DFT results

When a surface Ni atom (bonded to 4 Si, and to C and Ni of the adsorbate; 0.3 Å above the adsorbate-free surface's top heavy atom) beside intact adsorbed Ni(CO)4 on pristine NiSi(010) in the Pnma setting with b as the smallest lattice parameter (0.89 nm⁻² coverage) is calculated with r2SCAN ΔSCF on r2SCAN+rVV10 geometries (remark: its lab check passed, but had no case like this; the thin slab distorts; the surface is metastable, as it has a lower form; partly dissociated, with a bond stretched by over 18%; at best metastable, as a reacted form is lower), the Ni 2p3/2 binding energy shift relative to the substrate peak is 0.05 eV, the initial-state contribution to the substrate-referenced nickel 2p3/2 binding-energy shift is -0.01 eV and the screening component of the substrate-referenced nickel 2p3/2 binding-energy shift is 0.06 eV.